Simulation summary

monoclinic Cs4SnSeCl4 (C2/m)
functional: hybrid DFT (HSE06)
calculated Eg^dir: 2.20 eV

triclinic (PI4)(PO2I2) (P1)
functional: hybrid DFT (HSE06)
calculated Eg^dir: 1.98 eV

monoclinic BeTiN2 (C2/m)
functional: r2SCANh
calculated Eg^dir: 1.45 eV
density: 4.03 g/cc

monoclinic Nd2O2(O2) (C2/m)
functional: hybrid DFT (HSE06)
remark: 4f levels left out
calculated Eg^dir: 5.48 eV